First-principles data

C6H16N2O7P2Zn (space group P-1) / r2SCAN+rVV10 / formation energy -0.77 eV per atom
LaSbO3 (space group P21/m, no. 11) / r2SCAN+rVV10 / ⟨q_Bader⟩(La) 2.20 e / ⟨q_Bader⟩(Sb) 1.85 e / ⟨q_Bader⟩(O) -1.35 e
C24H28LiN8S4Sm (space group I-4, no. 82) / r2SCAN+rVV10 / hole effective mass in the ab plane 4.3 m₀
RbNaMgO2 (space group C2/c, no. 15) / DFT-r2SCAN / magnitude of the Na quadrupole coupling constant 5.80 MHz / maximum sodium nuclear quadrupole resonance (NQR) frequency 2.96 MHz / EFG tensor eigenvalue V_zz for Mg -2.26 ×10²¹ V/m² / η_Q(Mg) 0.38 / magnitude of the Mg quadrupole coupling constant 10.9 MHz / maximum magnesium nuclear quadrupole resonance (NQR) frequency 3.18 MHz
BaCdPF (space group P4/nmm, no. 129) / DFT-r2SCAN / effective mass of electrons in the (001) plane 0.21 m₀ / electron effective mass along the c axis 1.5 m₀
AgScSnSeS2 (space group Cmcm, no. 63) / DFT-r2SCAN / EFG tensor eigenvalue V_zz for Ag -16.7 ×10²¹ V/m² / η_Q(Ag) 0.05 / EFG tensor eigenvalue V_zz for Sc 2.97 ×10²¹ V/m² / η_Q(Sc) 0.21 / magnitude of the Sc quadrupole coupling constant 15.8 MHz / maximum scandium nuclear quadrupole resonance (NQR) frequency 3.37 MHz
V2Se3 (space group P-1, no. 2) / DFT-HSE06 / theoretical E_g 0.69 eV
BaAlGeF (space group P4/nmm, no. 129) / DFT-r2SCAN / reflectance at 450 nm 47 % / reflectance at 550 nm 34 % / reflectance at 633 nm 31 % / reflectance at 650 nm 31 %
Y2Pd2Pt4Si (space group I4/mmm, no. 139) / DFT-r2SCAN / Y-4d N(E_F) per eV per Y atom 0.31 / Pd-4d N(E_F) per eV per Pd atom 0.20 / Pt-5d N(E_F) per eV per Pt atom 0.29 / Si-3p N(E_F) per eV per Si atom 0.36
LaCo2Zn3 (space group Pmma, no. 51) / DFT-r2SCAN / worst-axis ρ_0λ 39.9 ×10⁻¹⁶ Ω m²
AgBiP2Se6 (space group R-3) / r2SCAN+rVV10 / 4d orbital population per Ag atom (occupied states) 9.9 / band center ε_4d − E_VBM of occupied Ag states -3.04 eV / 6s orbital population per Bi atom (occupied states) 2.0 / band center ε_6s − E_VBM of occupied Bi states -10.42 eV / 6p orbital population per Bi atom (occupied states) 2.3 / 3p orbital population per P atom (occupied states) 3.0
Hf3Rh2Si3 (space group Cmcm, no. 63) / DFT-r2SCAN / perceptual lightness L* 74 / CIELAB a* (+ red, − green) 3 / yellowness (b*) 1 / colour coordinate C* (CIELAB) 3
Rb7Mn12Sb12 (space group C2/m, no. 12) / r2SCAN+rVV10 / net spin moment 0.00 Bohr magnetons per atom
CaPd4In2Sn (space group R-3m) / DFT-r2SCAN / cell volume per atom 18.4 Å³ per atom
Mg2Se3O8 (space group C2/c, no. 15) / r2SCAN shifted to the HSE06 gap / direct absorption onset at α = 1 μm⁻¹ 5.46 eV / theoretical excess of the optical onset over the energy gap 0.02 eV / direct absorption onset at α = 10 μm⁻¹ 5.48 eV / linear absorption coefficient (direct transitions, 589 nm) 0.00 per μm / ideal solar cell efficiency for a 0.5 μm thick absorber with direct absorption only 0.0 %
Ca3Pm2UN6 (space group C2/m, no. 12) / DFT-r2SCAN / formation energy -1.56 eV per atom
HfZr5Al2 (space group Pbam, no. 55) / DFT-r2SCAN / 5d orbital population per Hf atom (occupied states) 3.0 / centroid of the occupied Hf 5d PDOS (E_F = 0) -1.62 eV / 4d orbital population per Zr atom (occupied states) 3.1 / centroid of the occupied Zr 4d PDOS (E_F = 0) -1.56 eV / 3p orbital population per Al atom (occupied states) 2.4 / centroid of the occupied Al 3p PDOS (E_F = 0) -2.33 eV
TbPSe4 (space group P-1, no. 2) / r2SCAN+rVV10 / nearest-neighbour bond length d(P–Se) 2.16 angstrom / nearest-neighbour bond length d(Tb–Se) 2.85 angstrom
Na3PuO4 (space group Cmmm) / r2SCAN+U / theoretical min. direct gap 1.86 eV / theoretical E_g (with SOC) 1.83 eV
Zr2Co2Au (space group P4/mbm, no. 127) / DFT-r2SCAN / DOS(E_F) (with SOC) 0.62 per eV per atom
Eu2(CN2)Cl2 (space group C2/m) / r2SCAN+SOC / spin magnetisation 1.14 T
Cs3RbRe2O8 (space group C2/m, no. 12) / r2SCAN shifted to the HSE06 gap / zero-frequency electronic refractive index 1.78 / clamped-ion dielectric permittivity ε(∞) 3.15 / index of refraction at 589 nm 1.85 / long-wavelength birefringence 0.096 / birefringence (λ = 589 nm) 0.138 / direct absorption onset at α = 1 μm⁻¹ 2.27 eV
Ba4Bi2S (space group I4/mmm, no. 139) / r2SCAN+rVV10 shifted to the HSE06 gap / zero-frequency electronic refractive index 3.08 / clamped-ion dielectric permittivity ε(∞) 9.48 / index of refraction at 589 nm 3.29 / long-wavelength birefringence 0.181 / birefringence (λ = 589 nm) 0.258 / direct absorption onset at α = 1 μm⁻¹ 1.17 eV
Ca2Pt4InGe3 (space group P-4m2, no. 115) / DFT-r2SCAN / spectral position of the reflectivity minimum 390 nm / reflectivity at the dip 31 %